formula	space group	system	method	remark	result
Na$_{4}$LiI$_{5}$	Immm	Va$_{\mathrm{I}}^{0}$ center (site 1 of 3), 50-atom cell	DFT (PBEsol)	-	net spin magnetic moment per cell 1 μB; maximum local spin moment 0.040 μB
Ti$_{5}$Co$_{3}$	P4/mmm	W$_{\mathrm{Ti}}$ center (site 1 of 3), 1 in 20	r2SCAN meta-GGA	doubtful	net spin magnetic moment per cell 10.19 μB
ScOBr (scandium oxybromide)	-	Sc$_{\mathrm{Br}}^{0}$ center in a sheet, 24-atom cell	TASK	-	net spin magnetic moment per cell 2 μB; maximum local spin moment 0.955 μB
hexagonal BTO	-	vanadium substituting for Ti (site 1 of 2), 1 in 6	DFT (PBEsol)	-	net spin magnetic moment per cell 1 μB; maximum local spin moment 0.704 μB
Ca$_{2}$CrTaO$_{6}$	C2/m	Cr$_{\mathrm{Ca}}^{0}$ center, 40-atom cell	WC	not the ground state	net spin magnetic moment per cell 16 μB; maximum local spin moment 3.610 μB
BaZnOS (barium zinc oxysulfide)	P3m1	N$_{\mathrm{O}}$ center, 1 in 9	DFT (PBEsol)	-	net spin magnetic moment per cell 1 μB; maximum local spin moment 0.521 μB
thortveitite (Sc2Si2O7)	C2/m	Li substituting for Si, 1 in 6	r2SCAN meta-GGA	-	net spin magnetic moment per cell 3 μB; maximum local spin moment 0.625 μB
beta-GaSe	P63/mmc	Ta substituting for Se, 1 in 16	DFT-LDA	doubtful: the moment doesn't fit the electron count, so bands are partly filled on this k-mesh	net spin magnetic moment per cell 0.528 μB; maximum local spin moment 0.232 μB
MgCd$_{3}$Zn$_{2}$Se$_{6}$	Cm	As$_{\mathrm{Se}}$ center (site 4 of 6), 1 in 18	DFT (PBEsol)	doubtful: the moment doesn't fit the electron count, so bands are partly filled on this k-mesh	net spin magnetic moment per cell 0.505 μB; maximum local spin moment 0.108 μB
Hf$_{2}$ZrS$_{2}$Se$_{4}$	P-3m1	Ta$_{\mathrm{Zr}}$ center, 1 in 4	RS-DDH	doubtful	net spin magnetic moment per cell 0.500 μB; maximum local spin moment 0.159 μB
CdGa2Se2Te2	C2	Sb substituting for Te, 1 in 10	DFT (PBEsol)	-	net spin magnetic moment per cell 0.926 μB; maximum local spin moment 0.226 μB
zincblende gallium arsenide	F-43m	Ti$_{\mathrm{Ga}}$ center, 1 in 16	MGGAC	-	net spin magnetic moment per cell 1 μB; maximum local spin moment 0.864 μB
manganese(II) dicyanamide	P42/mnm, tetragonal	substitutional B on the C site (B_C), 6.25% B	DFT (PBEsol)	not the ground state	net spin magnetic moment per cell 19 μB; maximum local spin moment 4.173 μB
In$_{2}$GaP$_{3}$	Pmm2	In$_{\mathrm{P}}^{0}$ center (site 1 of 4), 24-atom cell	SCAN+rVV10	doubtful: the moment doesn't fit the electron count, so bands are partly filled on this k-mesh	net spin magnetic moment per cell 0.780 μB; maximum local spin moment 0.118 μB
CdI2-type hafnium disulfide	-	Gd$_{\mathrm{Hf}}$ center, 1 in 9	HSE06+D3(BJ)	doubtful	net spin magnetic moment per cell 6.25 μB; maximum local spin moment 6.963 μB
CoNiCuAl3	P4mm	Fe substituting for Ni, 1 in 4	r2SCAN meta-GGA	doubtful: two programs disagree under PBEsol	net spin magnetic moment per cell 3.439 μB; maximum local spin moment 1.409 μB
KBaCoH$_{6}$	F-43m	H$_{\mathrm{i}}^{0}$ center, 36-atom cell	r2SCAN-L	-	net spin magnetic moment per cell 1 μB; maximum local spin moment 0.598 μB
CuCNS	P6$_{3}$mc	Hg$_{\mathrm{Cu}}$ center, 1 in 8	r2SCAN meta-GGA	doubtful	net spin magnetic moment per cell 0.125 μB; maximum local spin moment 0.027 μB
TiSnPt$_{2}$S$_{8}$	P3m1	Va$_{\mathrm{Pt}}^{0}$ center (site 1 of 2), 36-atom cell	r2SCAN meta-GGA	doubtful: the moment doesn't fit the electron count, so bands are partly filled on this k-mesh	net spin magnetic moment per cell 2.768 μB; maximum local spin moment 0.461 μB
V$_{2}$WMoTe$_{8}$	P3m1	Nb$_{\mathrm{Mo}}$ center, 1 in 4	TM	doubtful: the moment doesn't fit the electron count, so bands are partly filled on this k-mesh	net spin magnetic moment per cell 7.248 μB; maximum local spin moment 0.987 μB
double perovskite Ba$_{2}$YSbO$_{6}$	-	Sn$_{\mathrm{Sb}}$ center, 1 in 4	rMS-RPBEl	doubtful	net spin magnetic moment per cell 0.328 μB; maximum local spin moment 0.027 μB
MgSnGe$_{2}$O$_{6}$	R3	Bi$_{\mathrm{Ge}}$ center (site 2 of 2), 1 in 8	DFT-LDA	doubtful	net spin magnetic moment per cell 0.003 μB; maximum local spin moment 0.000 μB
ScVO$_{4}$ (scandium vanadate)	Cmcm	Ti$_{\mathrm{V}}$ center, 1 in 6	vdW-DF-C09	-	net spin magnetic moment per cell 1 μB; maximum local spin moment 0.238 μB
BiGaO$_{3}$	P2$_{1}$/c	Va$_{\mathrm{Ga}}^{0}$ center, 40-atom cell	LMBJ	-	net spin magnetic moment per cell 1 μB; maximum local spin moment 0.261 μB
Mg3BN3	P4/mmm	Hg substituting for B, 1 in 8	DFT-LDA	doubtful	net spin magnetic moment per cell 0.000 μB; maximum local spin moment 0.000 μB
orthorhombic copper germanate	-	N$_{\mathrm{O}}$ center (3-fold site), 1 in 18	rVV10	not the ground state	net spin magnetic moment per cell 4.999 μB; maximum local spin moment 0.647 μB
CaMn2Bi2	P-3m1	neutral Bi vacancy, 30-atom cell	DFT-LDA	doubtful: the moment doesn't fit the electron count, so bands are partly filled on this k-mesh	net spin magnetic moment per cell 0.739 μB; maximum local spin moment 4.596 μB
SrAl$_{4}$O$_{7}$ (strontium dialuminate)	C2/c	Hf$_{\mathrm{Al}}$ center (site 2 of 2), 1 in 8	DFT-LDA	doubtful: the moment doesn't fit the electron count, so bands are partly filled on this k-mesh	net spin magnetic moment per cell 0.710 μB; maximum local spin moment 0.189 μB
Ta$_{2}$VO$_{6}$	P-31m	Va$_{\mathrm{O}}^{0}$ center, 27-atom cell	r2SCAN meta-GGA	-	net spin magnetic moment per cell 9 μB; maximum local spin moment 2.625 μB
palmierite-type barium orthovanadate	-	Al$_{\mathrm{V}}$ center, 1 in 4	r2SCAN meta-GGA	-	net spin magnetic moment per cell 2 μB; maximum local spin moment 0.602 μB
Hf$_{4}$ZrS$_{5}$Se$_{5}$	P3m1	P$_{\mathrm{Se}}$ center (site 4 of 5), 1 in 15	r2SCAN+D3(BJ)	doubtful	net spin magnetic moment per cell 0.139 μB; maximum local spin moment 0.033 μB
KYSiS$_{4}$	P2$_{1}$	Hf$_{\mathrm{Y}}$ center, 1 in 4	DFT (PBEsol)	-	net spin magnetic moment per cell 1 μB; maximum local spin moment 0.374 μB